DFT results

Formula	Space group	Method	Calculated band gap [eV]
Ge$_{9}$Si	R3m	LDA	0.20
GeSiC$_{2}$	P3m1	rSCAN	2.07